formula & space group & system & theory & result \\
\hline
Ta2O5 & Pmmn & +1.5% uniaxial strain along [010] & r2SCAN meta-GGA & longest distance from O to its first shell of neighbours 2.235 Å; mean transverse strain -0.501 % \\
HfO$_6$Pb$_2$Ti & #44 & pressurized to 4 GPa & DFT (PBEsol) & longest distance from O to its first shell of neighbours 2.091 Å; change in volume -3.200 % \\
K2Cd2OSe2 & C2/m & +3% biaxial strain in the (010) plane & HSE06 hybrid DFT & longest distance from O to its first shell of neighbours 2.133 Å; strain normal to the (010) plane -1.255 % \\
B$_4$Ca$_2$Co$_4$NO & #65 & [100] axis strained uniaxially by -1.2% & r2SCAN meta-GGA & longest distance from O to its first shell of neighbours 1.565 Å; mean transverse strain 0.259 % \\
MgO$_3$Sn & #11 & (001) plane strained biaxially by -1.5% & r2SCAN+D3(BJ) & longest distance from O to its first shell of neighbours 2.167 Å; strain normal to the (001) plane 1.127 % \\
moganite (SiO2) & C2/c & +1% biaxial strain in the (010) plane & r2SCAN meta-GGA & longest distance from O to its first shell of neighbours 1.621 Å; strain normal to the (010) plane 0.066 % \\
Bi$_4$CaO$_8$Sr & #8 & (100) plane strained biaxially by -1.2% & r2SCAN+D3(BJ) & longest distance from O to its first shell of neighbours 2.248 Å; strain normal to the (100) plane 0.713 % \\
Ge$_2$HfO$_8$Zr & #8 & pressurized to 10 GPa & r2SCAN meta-GGA & longest distance from O to its first shell of neighbours 2.154 Å; change in volume -4.631 % \\
InVO4 & Cmcm & -1.5% biaxial strain in the (100) plane & r2SCAN meta-GGA & longest distance from O to its first shell of neighbours 1.773 Å; strain normal to the (100) plane 1.036 % \\
Br$_2$O$_2$Sr$_2$Zn & #12 & (100) plane strained biaxially by -0.5% & r2SCAN meta-GGA & longest distance from O to its first shell of neighbours 1.792 Å; strain normal to the (100) plane 0.359 % \\
ClLiO$_2$ & #63 & pressurized to 2 GPa & HSE06+D3 & longest distance from O to its first shell of neighbours 1.541 Å; change in volume -8.005 % \\
alpha-PbO2-type GeO$_2$ & - & (001) plane strained biaxially by +0.75% & r2SCAN meta-GGA & longest distance from O to its first shell of neighbours 1.950 Å; strain normal to the (001) plane -0.513 % \\
post-perovskite MgGeO3 & Cmcm & -0.5% biaxial strain in the (100) plane & r2SCAN meta-GGA & longest distance from O to its first shell of neighbours 2.028 Å; strain normal to the (100) plane 0.119 % \\
beta-O$_5$V$_2$ & - & [100] axis strained uniaxially by -1.2% & r2SCAN+D3(BJ) & longest distance from O to its first shell of neighbours 1.871 Å; mean transverse strain 0.269 % \\
Mg$_3$O$_4$Zn & #12 & (010) plane strained biaxially by +1.6% & r2SCAN meta-GGA & longest distance from O to its first shell of neighbours 2.164 Å; strain normal to the (010) plane -0.766 % \\
FIO$_2$ & #9 & (010) plane strained biaxially by +3% & rVV10 & longest distance from O to its first shell of neighbours 1.885 Å; strain normal to the (010) plane -2.173 % \\
Rb2Zn2OSe2 & C2/m & +1% uniaxial strain along [100] & r2SCAN meta-GGA & longest distance from O to its first shell of neighbours 1.895 Å; mean transverse strain -0.236 % \\
MoO$_3$-II & #11 & [001] axis strained uniaxially by +0.75% & r2SCAN+rVV10 & longest distance from O to its first shell of neighbours 1.938 Å; mean transverse strain -0.080 % \\
MoTlOCl4 & C2 & -1.5% biaxial strain in the (100) plane & r2SCAN+rVV10 & longest distance from O to its first shell of neighbours 1.694 Å; strain normal to the (100) plane 1.656 % \\
Cd2SnO4 & Pbam & +0.75% uniaxial strain along [001] & r2SCAN meta-GGA & longest distance from O to its first shell of neighbours 2.444 Å; mean transverse strain -0.230 % \\
MgO$_2$Zn & #65 & - & r2SCAN meta-GGA & longest distance from O to its first shell of neighbours 2.010 Å \\
ramsdellite-type O$_2$Ti & - & (100) plane strained biaxially by -1.2% & r2SCAN meta-GGA & longest distance from O to its first shell of neighbours 2.108 Å; strain normal to the (100) plane 1.059 % \\
CaO2 & Immm & -0.75% biaxial strain in the (100) plane & r2SCAN meta-GGA & longest distance from O to its first shell of neighbours 1.503 Å; strain normal to the (100) plane 0.667 % \\
AlO$_3$Sc & #11 & (100) plane strained biaxially by +3% & r2SCAN meta-GGA & longest distance from O to its first shell of neighbours 2.194 Å; strain normal to the (100) plane -3.098 % \\
beta-SeO2 & Pmc21 & -1.6% biaxial strain in the (001) plane & r2SCAN+D3(BJ) & longest distance from O to its first shell of neighbours 1.800 Å \\
Ag$_2$O$_4$SiZn & #7 & [001] axis strained uniaxially by -1% & HSE06 hybrid DFT & longest distance from O to its first shell of neighbours 1.641 Å; mean transverse strain 0.401 % \\
O$_{12}$Pb$_5$Sn$_3$ & #1 & (001) plane strained biaxially by +0.5% & r2SCAN meta-GGA & longest distance from O to its first shell of neighbours 2.361 Å; strain normal to the (001) plane -0.392 % \\
Nb$_2$O$_5$ & #12 & - & r2SCAN meta-GGA & longest distance from O to its first shell of neighbours 1.908 Å \\
LiNa$_3$O$_4$Sr$_2$ & #8 & (100) plane strained biaxially by +2% & r2SCAN meta-GGA & longest distance from O to its first shell of neighbours 2.644 Å; strain normal to the (100) plane -2.038 % \\
NiOZr$_3$ & #63 & - & r2SCAN meta-GGA & longest distance from O to its first shell of neighbours 2.311 Å \\
BiO$_8$Sb$_3$ & #5 & (001) plane strained biaxially by +3% & r2SCAN meta-GGA & longest distance from O to its first shell of neighbours 2.219 Å; strain normal to the (001) plane -2.295 % \\
Ba$_2$Er$_2$O$_5$ & #12 & (010) plane strained biaxially by +0.75% & DFT (PBEsol) & longest distance from O to its first shell of neighbours 3.099 Å; strain normal to the (010) plane -0.839 % \\